SevenNet-l3i5 (machine-learned potential) predicts that Co2AgCu (space group P3m1) has a Voigt–Reuss–Hill shear modulus of 45.98 GPa, a Young's modulus E in the Hill approximation of 125.7 GPa, an elastic stiffness constant C11 of 238.8 GPa, an elastic stiffness constant C12 of 151.0 GPa, an elastic stiffness constant C13 of 92.83 GPa and an elastic stiffness constant C33 of 264.4 GPa.